Computed values

AgSbSe2 (space group Cm)
functional: r²SCAN+rVV10
daylight through a 10 nm film: 28 %

tetragonal BaCuBiAs (space group P4/nmm)
functional: r²SCAN+rVV10
daylight through a 10 nm film: 57 %